Mo2Ru2CP3 (P3m1), +2.25% biaxial strain in the (0001) plane | PET-MAD-S 1.6 (machine-learned potential) | strain energy 10.84 meV atom⁻¹ | mean in-plane normal stress in the tension-positive convention 5.492 GPa